Calculated properties

We ran r²SCAN on a H interstitial next to Li substituting for Al in 2H-aluminum nitride (charge -1, C3v symmetry, atom: the defect's H, with 1 N and 1 Li as neighbours) and found that its largest eigenvalue of the on-site force-constant matrix (all other atoms held fixed) is 44.8 eV/Å², its on-site IFC (intermediate axis, other atoms fixed) is 1.58 eV/Å², its on-site IFC (softest axis, other atoms fixed) is 1.56 eV/Å² and its harmonic zero-point energy difference (H minus D) is 84 meV.
When the mean spectrum of 8 random O atoms in amorphous In-Zn oxide (In:Zn = 1:5) (defect-free, quenched sample 3, 1 eV broadening, energy scale calibrated to ZnO's measured peak) is calculated with LAK with a full core hole on r2SCAN geometries (remark: such values missed their lab check; a learned potential made the glass), the X-ray absorption onset E_onset at the O K edge (0.25 Mb criterion) is 531.82 eV, the E_centroid (O K-edge XAS, 528–548 eV) is 538.57 eV, the O K-edge XANES peak energy (peak 1 of 2) is 533.8 eV and the energy of the 2nd of 2 peaks in the O K-edge XANES is 537.2 eV.
When an O atom (bonded to 3 In and 1 Ga; 3.52 Å from the defect) at an O vacancy (charge 0; the missing O was bonded to 3 In; nearest metals In at 1.9 Å, In at 1.9 Å, In at 2.5 Å, In at 3.0 Å and Ga at 3.4 Å) in amorphous In-Ga-Zn-O (In:Ga:Zn = 3:2:1) is calculated with r²SCAN (remark: not checked against measurements; a learned potential made the glass; with the core hole its sign may differ), the O 1s binding energy shift without final-state effects, relative to the O average in the defect-free film is 0.01 eV and the initial-state chemical shift of the O 1s XPS binding energy from the same atom's defect-free value is -0.09 eV.
We ran ωB97M-V//ωB97X-D3(BJ) on gaseous HfO2 (name: hafnium dioxide) and found that its adiabatic electron affinity (AEA) is 2.07 eV.
When the reaction Ga* + 3 F* + 3 SiH4(g) → Ga vacancy + GaH3(g) + 3 SiH3F(g) at a top Ga atom (originally bonded to 5 F) on GaF3(01-12) at its fivefold site (2.01 nm² cell) is calculated with RPBE//r2SCAN+rVV10 (remark: r2SCAN+rVV10 missed its lab check on which materials etch), the net reaction energy per atom removed is 1.01 eV.
We ran rev-vdW-DF2//r2SCAN+rVV10 on the etch step (*O)3SiF + H2O(g) → (*O)2SiF(OH) + *OH (H2O breaking the Si-O back bond) on amorphous SiO₂ surface with 4.1 fluorine atoms per square nanometer (at the Si that starts bonded to F at 1.56, O at 1.61, O at 1.62 and O at 1.64 Å, whose 1.62 Å bond breaks, 1.45 nm² cell) (remark: not checked against measurements; one patch of a glass that a learned potential made; one site of one small amorphous model; the surface is metastable, as it has a lower form) and found that its E_ads of the reactant (negative if bound) is -0.25 eV and its ΔE (separated reactants → product) is -0.96 eV.
When the O vacancy next to La substituting for Zr in m-zirconia (charge +2, spin 1/2, on the O site with 3 Zr at a mean 2.09 Å, about C1 symmetry, nucleus: Zr with 7 O at 2.04 to 2.25 Å, 2.21 Å from the atom with the most spin) is calculated with r2SCAN on HSE06 geometries (remark: the isotropic part is numerically unsure by about 3 MHz; the isotropic part lacks core polarization; in a test radical the isotropic part was over 25% off the all-electron value), the isotropic component of the ⁹¹Zr hyperfine tensor is 8.39 MHz.
We ran r²SCAN on a Ga atom (neighbours O at 1.86, 1.88, 2.00 and 2.01 Å; H at 1.90 Å; nearest metal In at 3.17 Å; 1.9 Å from the defect) at an O vacancy holding one H (charge +1; as H on metal; the missing O was bonded to 2 In and 1 Ga; nearest metals Ga at 2.0 Å, In at 2.1 Å, In at 2.2 Å, In at 3.4 Å and In at 3.6 Å) in amorphous In-Ga oxide (In:Ga = 2:1) (remark: not checked against measurements; a learned potential made the glass; includes a lasting rearrangement of the glass; without the cell's charged background, about 0.2 eV higher per unit of positive charge; with the core hole its sign may differ) and found that its Ga 1s binding energy shift without final-state effects, relative to the Ga average in the defect-free film is 0.63 eV and its initial-state chemical shift of the Ga 1s XPS binding energy from the same atom's defect-free value is 0.49 eV.
When the step HCOOH* → COOH* + H* on p-cymene-precovered Ru(101̄5) (0.6 p-cymene/nm²) (1.69 nm² cell, cymene: p-cymene) is calculated with harmonic transition-state theory on r2SCAN+rVV10//rev-vdW-DF2 (remark: the same calculation in rev-vdW-DF2 missed its lab check on clean surfaces' barriers; the search may have missed a lower arrangement of the layer; any barrier to entering the layer is left out), the decadic logarithm of the reactive sticking coefficient at 300 °C in the absence of blocking by the layer is 0.0.
We ran HSE06 on r2SCAN geometries on a Ga atom (bonded to 5 O; 3.88 Å from the defect) at interstitial H (charge -1; as H on metal; nearest metals Ga at 1.7 Å, Zn at 1.7 Å, Ga at 2.5 Å, In at 3.5 Å and In at 3.6 Å) in amorphous In-Ga-Zn-O (In:Ga:Zn = 2:3:1) (remark: such values missed their lab check; a learned potential made the glass; usually not the lowest form at this charge; includes a lasting rearrangement of the glass) and found that its ⁷¹Ga NMR quadrupolar coupling parameter C_Q is 24.7 MHz.
When the Al–vacancy pair moving on the Zn sublattice in sphalerite (zinc sulfide) (path: the lowest for long-range travel, charge -1) is calculated with r²SCAN (remark: it may have changed its form; not checked against measurements), the lowest migration barrier over all orientations under +2% biaxial strain in the (001) plane is 1.424 eV.
We ran transition-state theory on rev-vdW-DF2//r2SCAN+rVV10 on the reaction O-H* + InMe3 → O-InMe2* + CH4 (first ligand exchange) on amorphous Al₂O₃ with 7.2×10¹⁴ OH/cm² (1.11 nm² cell) (remark: r2SCAN+rVV10 missed its lab check on barriers; one patch of a glass that a learned potential made) and found that its log10 of the gas-surface reaction rate in s⁻¹ per free site at a reactant gas pressure of 1 Torr and 400 °C is 3.9, its log10(k/s⁻¹) from the adsorbed state at 100 °C is 7.8, its log10(k/s⁻¹) from the adsorbed state at 200 °C is 8.9, its log10(k/s⁻¹) from the adsorbed state at 300 °C is 9.6 and its log10(k/s⁻¹) from the adsorbed state at 400 °C is 10.0.
We ran LAK on r2SCAN geometries on an O atom (bonded to 2 Ga and 2 Zn; 2.90 Å from the defect) at an O vacancy holding one H (charge -1; as H on metal; the missing O was bonded to 1 Ga and 2 Zn; nearest metals Zn at 1.6 Å, Ga at 1.6 Å, Zn at 2.6 Å, Zn at 2.7 Å and Zn at 3.4 Å) in amorphous In-Ga-Zn-O (In:Ga:Zn = 2:1:1) (remark: such values missed their lab check; a learned potential made the glass; it may ionize in a larger cell; metals trap two of the electrons, and in HSE06 such forms are almost never as stable as charge +1) and found that its ¹⁷O quadrupolar coupling constant C_Q is -2.06 MHz.
We ran RPBE//rev-vdW-DF2 on the reaction Rh(C2H4)2(acac)* → Rh(C2H4)(acac)* + C2H4* on Rh(111) precovered with 23.5 B per nm² (1.57 nm² cell, acac: acetylacetonate) (remark: an adsorbed state may be short-lived; the layer has a lower arrangement that the search missed; the surface itself rearranges; the search may have missed a lower arrangement of the layer; the reactant is unbound in this method, so this means little) and found that its activation barrier relative to the adsorbed reactant is 0.06 eV.
We ran r2SCAN+rVV10 on the band of the N-H stretch of hydrogen-bonded NH bonded to Mo and Si (one mode per cell) at the reacting site after the step N-H* + Mo(NtBu)2(NMe2)2 → N-Mo(NtBu)2(NMe2)* + HNMe2 on β-Si3N4(0001) with 6.0 NH2 and 6.0 NH per nm² (1.5 nm² cell) (remark: not checked against measurements; the product may have lower forms) and found that its per-cell infrared absorption intensity for light polarized normal to the surface is 63 km/mol.
When the reaction Si-O + CH3OH → Si-OCH3 + H-O of one molecule with one Si-O bond in porous organosilicate glass (SiCOH) with a CH3:Si ratio of 2:3 (Si₂₇C₁₈O₄₅H₅₄ model) (at one 1.64 Å bond picked for a low transition state, with the attacked Si bonded to 3 O and 1 C, and the leaving O to 2 Si at an angle of 128° to the bond) is calculated with r2SCAN+rVV10 (remark: this method missed its lab check on reaction energies; the glass is a bond-switching model), the energy change on reaction, starting from the free gas and the gas-free glass (negative when favoured) is -0.37 eV.
When HI* decomposition into H* + I* on aluminum/rhodium-terminated RhAl(110) with 4.9 I per nm² already adsorbed (1.01 nm² cell) is calculated with harmonic transition-state theory on RPBE//rev-vdW-DF2 (remark: a lower path, on which other bonds change too, may exist), the log10 of the backward rate constant in site⁻¹ s⁻¹ at 300 °C and unit coverages is 2.0 and the decadic logarithm of the reactive sticking coefficient at 300 °C in the absence of blocking by the layer is -8.9.
We ran detailed balance with unit sticking on r2SCAN+rVV10//rev-vdW-DF2 on MoH2Cp2 adsorbed on Mo/Si-terminated tetragonal MoSi2(110) (remark: the same calculation in rev-vdW-DF2 missed its lab check on binding energies) and found that its log10 of the rate constant for desorption in s⁻¹ at 200 °C is -13.0, its log10 of the rate constant for desorption in s⁻¹ at 300 °C is -7.7 and its log10 of the rate constant for desorption in s⁻¹ at 400 °C is -4.0.
When Ta substituting for Hf next to C substituting for O in monoclinic hafnium oxide [P2₁/c] (charge -2, spin 1/2, on the O site with 4 Hf at a mean 2.20 Å, about C1 symmetry, nucleus: Hf with 6 O at 2.08 to 2.30 Å and 1 C at 2.15 Å, 3.9 Å from the atom with the most spin) is calculated with PBEsol on HSE06 geometries, the spin-up minus spin-down electron count in the atom's Voronoi cell is 0.040 electrons.
We ran optB88-vdW//rev-vdW-DF2 on NH₃ adsorbed on the Mo(110) surface precovered with 3.6 × 10^14 PF₃/cm² (1.12 nm² cell) (remark: the same calculation in rev-vdW-DF2 missed its lab check on clean surfaces) and found that its adsorption energy (negative values indicate binding) is -1.46 eV and its E_ads − E_ads(clean surface), positive if weaker is -0.34 eV.
When an Ag interstitial in α-tellurium dioxide [P4₁2₁2] is calculated with DD-RSH-CAM, the shortest Ag–O separation, defect charge +3 is 1.94 angstrom, the shortest Ag–O separation, defect charge +2 is 2.03 angstrom, the shortest Ag–O separation, defect charge +1 is 2.25 angstrom and the shortest Ag–O separation, defect charge -1 is 2.21 angstrom.
We ran r²SCAN on an In atom (bonded to 6 O; to 5 O without the defect; 3.73 Å from the defect) at an O vacancy (charge 0; the missing O was bonded to 2 In and 2 Zn; nearest metals Zn at 1.5 Å, In at 1.9 Å, In at 2.3 Å, Zn at 2.3 Å and Zn at 3.5 Å) in amorphous In-Ga-Zn oxide (In:Ga:Zn = 3:1:1) (remark: not checked against measurements; a learned potential made the glass; it may ionize in a larger cell; with the core hole its sign may differ) and found that its In 1s binding energy shift without final-state effects, relative to the In average in the defect-free film is 0.04 eV and its initial-state chemical shift of the In 1s XPS binding energy from the same atom's defect-free value is 0.07 eV.
We ran r2SCAN on r2SCAN+rVV10 geometries on a surface O atom (bonded to H and 2 Ti; donating an H bond to S; level with the adsorbate-free surface's top heavy atom) beside the adsorbed product of the step H2S → SH* + H* (H2S dissociates at a bond to H) on bare r-TiO₂(110) (rutile phase) (coverage 0.87 per nm²) (remark: the product may have lower forms) and found that its Bader effective charge of oxygen in the ground state is -1.26 e and its Bader charge of O with the core hole (hole charge included) is -0.80 e.
We ran r²SCAN on the 11 non-hydroxyl O atoms (those within 4 Å of the defect) at interstitial H (charge +1; as a hydroxyl; nearest metals In at 2.6 Å, In at 2.6 Å, In at 3.0 Å, In at 3.4 Å and In at 3.4 Å) in non-crystalline In-Ga oxide of metal composition In:Ga = 1:1 (remark: not checked against measurements; a learned potential made the glass; without the cell's charged background, about 0.2 eV higher per unit of positive charge) and found that its initial-state contribution to the mean oxygen 1s binding-energy shift from the same atoms in the absence of the defect is 0.07 eV.